crystal, space group, system, method, remark, result
C4H16Cl6N2Pt, "Immm, no. 71", -1.6% strain applied along the [100] axis, r2SCAN+D3(BJ), doubtful, harmonic mean of the directional hole effective masses 4.703 m_0
AgCd2GaS4, "Pmn21, no. 31", -, TASK, -, harmonic mean of the directional hole effective masses 0.722 m_0
Na2LiSbSe4, "I-4, no. 82", lattice fixed to that of Na2LiPSe4, WC, -, harmonic mean of the directional hole effective masses 0.782 m_0
SrGeSb2O8, C2/m, -, DFT (PBEsol), doubtful, harmonic mean of the directional hole effective masses 2.354 m_0
SrAsH, "R3m, no. 160", under biaxial strain of +1.5% in the (0001) plane, DFT (PBEsol), -, harmonic mean of the directional hole effective masses 0.227 m_0; 50th-percentile optical transition energy 3.613 eV; E_strain 2.078 meV/atom; half-trace of the in-plane stress tensor (compression negative) 1.057 GPa
Li4CdN2, "C2/m, no. 12", under biaxial strain of -2.4% in the (0001) plane, DFT-LDA, -, harmonic mean of the directional hole effective masses 1.165 m_0; E_strain 6.412 meV/atom; half-trace of the in-plane stress tensor (compression negative) -4.229 GPa
minium (lead tetroxide), -, -, optB88-vdW, doubtful, harmonic mean of the directional hole effective masses 1.138 m_0
MgCd2HgS4, I-42m, -0.8% uniaxial strain along [100], DFT (PBEsol), -, harmonic mean of the directional hole effective masses 0.359 m_0; 50th-percentile optical transition energy 5.405 eV; E_strain 0.148 meV/atom; σ_uniaxial (tensile > 0) -0.206 GPa
K2CdCl4, "C2/m, no. 12", -, DFT-LDA, doubtful, harmonic mean of the directional hole effective masses 1.248 m_0
Sr2Sc2O5, "P4/mmm, no. 123", -, DFT (PBEsol), doubtful, harmonic mean of the directional hole effective masses 1.133 m_0
C14H18Br2At2N2, "P-1, no. 2", "under uniaxial strain of +1.5% in the [100] direction, other dimensions fixed", DFT (PBEsol), doubtful, harmonic mean of the directional hole effective masses 4.049 m_0
SrAl2ZrO6, R32, -, r2SCAN meta-GGA, doubtful, harmonic mean of the directional hole effective masses 1.744 m_0
titanium dichloride, "Fmm2, no. 42", "+1% biaxial strain in (010), no Poisson relaxation", DFT-LDA, -, harmonic mean of the directional hole effective masses 1.216 m_0; E_strain 1.743 meV/atom; half-trace of the in-plane stress tensor (compression negative) 1.878 GPa
RbLi2BrCl2, Immm, -, r2SCAN meta-GGA, doubtful, harmonic mean of the directional hole effective masses 1.542 m_0
alpha-NbO2, I41/a, -, r2SCAN meta-GGA, -, harmonic mean of the directional hole effective masses 3.179 m_0
C6H7NO3, "P21/m, no. 11", -, HSE06+D3, doubtful, harmonic mean of the directional hole effective masses 2.728 m_0
YAgSe2, "C2/m, no. 12", -, DFT (PBEsol), -, harmonic mean of the directional hole effective masses 0.323 m_0; Hill-averaged shear modulus GH 19.89 GPa; modulus of elasticity (Hill average) 52.33 GPa; VRH Poisson's ratio 0.316; isotropic aggregate VP 3.527 km/s
pyrochlore Lu2Pt2O7, -, under biaxial strain of -3.6% in the (111) plane, DFT (PBEsol), -, harmonic mean of the directional hole effective masses 1.373 m_0; 50th-percentile optical transition energy 5.635 eV; E_strain 39.09 meV/atom; half-trace of the in-plane stress tensor (compression negative) -15.12 GPa
MgCd3Zn2Se6, Cm, -1.5% biaxial strain in the (001) plane, AK13, -, harmonic mean of the directional hole effective masses 0.589 m_0
InGa6P3As4, "R3m, no. 160", "+3% biaxial strain in (0001), no Poisson relaxation", r2SCAN meta-GGA, -, harmonic mean of the directional hole effective masses 0.131 m_0; E_strain 21.76 meV/atom; half-trace of the in-plane stress tensor (compression negative) 4.924 GPa
Rb2TeSeS4, "P1, no. 1", +2.4% strain applied along the [001] axis, HSE06 hybrid DFT, doubtful, harmonic mean of the directional hole effective masses 1.677 m_0
C2Cl16Si6, "P-1, no. 2", at p = 1.5 GPa, DFT-LDA, doubtful, harmonic mean of the directional hole effective masses 3.072 m_0
monoclinic indium tantalate, -, "under uniaxial strain of -3% in the [100] direction, other dimensions fixed", DFT (PBEsol), doubtful, harmonic mean of the directional hole effective masses 2.033 m_0
ordered AlP0.75As0.25, "R3m, no. 160", lattice fixed to that of Ga4P3As, r2SCAN meta-GGA, -, harmonic mean of the directional hole effective masses 0.365 m_0
La2Te2HF, "P-6m2, no. 187", -, rSCAN, -, harmonic mean of the directional hole effective masses 0.639 m_0
C8H6N2O2Se4, "P-1, no. 2", under biaxial strain of -0.8% in the (100) plane, rVV10, -, harmonic mean of the directional hole effective masses 0.412 m_0; E_strain 0.072 meV/atom; half-trace of the in-plane stress tensor (compression negative) -0.073 GPa
Al2CS, "I-42d, no. 122", -, DFT (PBEsol), doubtful, harmonic mean of the directional hole effective masses 0.487 m_0
HfZrPdS6, "P1, no. 1", under biaxial strain of -2% in the (010) plane, r2SCAN meta-GGA, doubtful, harmonic mean of the directional hole effective masses 0.996 m_0
C5H5ClIAs, "P21/m, no. 11", at p = 1 GPa, HSE06+D3(BJ), doubtful, harmonic mean of the directional hole effective masses 2.188 m_0
Cs3TaSe4, "I-42m, no. 121", -, DFT-LDA, -, harmonic mean of the directional hole effective masses 2.073 m_0
germyl chloride, "Cmc21, no. 36", under biaxial strain of +1% in the (001) plane, rVV10, doubtful, harmonic mean of the directional hole effective masses 1.319 m_0
corundum-type Mg4Ta2O9, P-3c1, -1.5% biaxial strain in the (0001) plane, r2SCAN meta-GGA, doubtful, harmonic mean of the directional hole effective masses 1.237 m_0